First-principles data

According to rev-vdW-DF2, the dissociation of adsorbed Hf(NH2)Br into adsorbed Hf(NH)Br and H on the Hf/N-terminated HfN(100) surface (remark: the program warned about an electronic state; the barrier may be too low, as DFT didn't follow the whole path) has a nitrogen-hydrogen distance in the activated complex (bond being broken) of 1.41 Å, an imaginary frequency of the transition state (magnitude, rigid slab) of 1315 cm⁻¹, a net atomic Bader charges summed over the adsorbate in the transition state of -0.42 e and a ΔE_ZPE‡ for the forward reaction of -0.16 eV.

At the CCSD(T)//ωB97X-D3(BJ) level, the gas-phase dissociative ionization e⁻ + SeOCl → SeO + Cl⁺ + 2 e⁻ (remark: not checked against measurements) shows a thermochemical threshold E_th(0 K) of 15.14 eV.

According to r2SCAN+rVV10, MoCl5 adsorbed on a full inhibitor layer of (dimethylamino)trimethylsilane (bound by SiMe3(NMe2) + H* → SiC3H9* + C2H7N; 2.7 per nm²), less one molecule per cell, on amorphous Al2O3 with 7.2 OH per nm² (1.11 nm² cell) (remark: one patch of a glass that a learned potential made; the slab has a lower form) has a nearest-neighbor distance from the molecule's Cl to surface H of 2.11 Å, a nearest-neighbor distance from the molecule's Mo to surface O of 2.12 Å, an elevation of the precursor's Mo above the highest non-hydrogen atom of the undisturbed layer of -1.2 Å and a Bader charge of the adsorbate of -0.20 e.

According to DD-RSH-CAM, Sc substituting for W in 2H-WSe2 (remark: a charge may not be stable; this method missed its lab check) has a lowest stable charge state of -3 e.